Formula & Case & Method & Remark & Result \\
\hline
CuPd(110) on top of Ta$_{3}$N$_{5}$(011) (pseudobrookite structure) & - & r2SCAN+rVV10 with HSE06 band edges & - & n-type Schottky barrier height 0.25 eV \\
Pd$_{2}$Ge/F-terminated diamond(111) & - & r2SCAN with HSE06 band edges & this method failed its lab check & n-type Schottky barrier height 0.79 eV; p-type Schottky barrier height 4.50 eV \\
Se impurity on a mixed (Ge,Si) site at the interface between CoSi$_{2}$(001) and Si$_{0.5}$Ge$_{0.5}$(001) & areal density 1.62 × 10¹⁴ cm⁻² & r2SCAN & a lone dopant may differ; an idealized interface; this method failed its lab check & electron Schottky barrier height 0.48 eV; Φ$_{Bp}$ 0.12 eV \\
B_Ge at the Y$_{3}$Ge$_{5}$(0001)/Ge(111) interface & areal density 1.2 × 10¹⁴ cm⁻² & HSE06 & an idealized interface; the same calculation in r2SCAN failed its lab check & electron Schottky barrier height 0.53 eV; Φ$_{Bp}$ 0.22 eV \\
Ag(111) on BaWO4(101) (scheelite structure) & - & r2SCAN+rVV10 with HSE06 band edges & - & n-type Schottky barrier height 2.91 eV \\
amorphous Si$_{0.8}$Ge$_{0.2}$O$_{2}$ on GaN & - & r2SCAN with hybrid band edges & a learned potential made the glass; this method failed a lab check: barrier for electrons & electron tunneling barrier 3.099 eV \\
monolayer PtSe2 on TiC(100) & - & r2SCAN+rVV10 with HSE06 band edges & this method failed a lab check: a barrier's change between two contacts, against spectra & n-type Schottky barrier height 0.648 eV; p-type Schottky barrier height 1.093 eV \\
Ni(111) on top of Na$_{2}$O(110) (antifluorite structure) & - & r2SCAN+rVV10 with HSE06 band edges & - & n-type Schottky barrier height 0.95 eV \\
Ni(111) on top of YAlO$_{3}$(100) (orthorhombic perovskite structure) & - & r2SCAN+rVV10 with HSE06 band edges & - & n-type Schottky barrier height 3.34 eV \\
AuCu$_{3}$/AlGaSb$_{2}$(001) & - & r2SCAN with HSE06 band edges & this method failed its lab check & n-type Schottky barrier height 0.46 eV; p-type Schottky barrier height 0.38 eV \\
amorphous MgO on In$_{2}$AsP & - & r2SCAN with hybrid band edges & a learned potential made the glass; this method failed its lab check & electron tunneling barrier 2.542 eV; hole tunneling barrier 2.375 eV \\
TaNi$_{3}$/BP(001) & - & r2SCAN with HSE06 band edges & this method failed its lab check & n-type Schottky barrier height 1.16 eV; p-type Schottky barrier height 0.79 eV \\